Simulation summary

Task: estimate the vdW-DF-C09 result for Hg6AsP3Cl4 in P1 (remark: doubtful: it includes the strain energy of another functional's geometry).
Answer: mixing energy relative to Hg₃As₂Cl₂ and Hg₃P₂Cl₂ in the P-1 structure 4.126 meV/atom